DFT results

Calculations on B1 Ge1 Li1 O4 in I-4 with LDA yield a theoretical energy band gap of 4.4 eV.
Calculations on RuNbN2 (ruthenium niobium nitride) in P3m1 with LDA yield a theoretical energy band gap of 0.0 eV.
With r²SCAN+rVV10, we obtain for In2AlP3 (indium aluminum phosphide) in P3m1 (in the unit cell of In2AlAs3) a theoretical energy band gap of 1.1 eV.
With PBE0@PBE, we obtain for ordered ZnS0.5Se0.5 in P-4m2 (uniaxial strain ∥ [001]: +2.4%, transverse dimensions constant) a theoretical energy band gap of 3.1 eV.
Calculations on the Cd-Au-Sn compound CdAu2Sn in F-43m with PBEsol yield a theoretical energy band gap of 0.0 eV.
Calculations on Ag2AlGaSe4 in I-4 with PBEsol+D3(BJ) yield a theoretical energy band gap of 0.7 eV.
Calculations on IrPt2NiSi4 in Pm (-3% biaxial strain in the (100) plane) with LDA yield a theoretical energy band gap of 0.0 eV.
With GW (G0W0 from PBE), we obtain for ordered KCl0.5Br0.5 in R-3m a theoretical energy band gap of 7.2 eV.
Calculations on ordered ScGa0.5Al0.5O3 in P-6m2 (under biaxial strain of +1.5% in the (10-10) plane) with HSE06 yield a theoretical energy band gap of 4.8 eV.
Calculations on ordered HgSe0.25Te0.5S0.25 in Aem2 (under biaxial strain of -2.25% in the (001) plane) with PBE yield a theoretical energy band gap of 0.0 eV.
With HSEsol, we obtain for ordered Sn0.5Ge0.5O2 in Pmn2_1 (under uniaxial strain of +1.5% in the [100] direction) a theoretical energy band gap of 2.3 eV.
With LDA, we obtain for Pd1 Pt1 Se2 Te2 in P2/m a theoretical energy band gap of 0.0 eV.
With LDA, we obtain for Pb3SnTe4 (lead tin telluride) in P4/mmm a theoretical energy band gap of 0.2 eV.
Calculations on ordered InP0.75As0.25 in Cm (under biaxial strain of +0.5% in the (010) plane) with AM05 yield a theoretical energy band gap of 0.2 eV.
Calculations on the Ta-Nb-Ru-Rh compound TaNbRu5Rh in Pmm2 with PW91 yield a theoretical energy band gap of 0.0 eV.
With HSE06, we obtain for B1 N1 O4 in I-4 a theoretical energy band gap of 8.8 eV.